DFT results

With AM05+SOC, we obtain for tetragonal Ba2RuRhSn2 [P-4m2] a density of states within about 0.2 eV of the Fermi level of 0.699 states/eV per atom.